formula  symmetry  theory  hole self-trapping energy [eV]  depth of the self-trapped hole's level [eV]
Cd2P2O7  C2/m  r2SCAN  0.60  2.21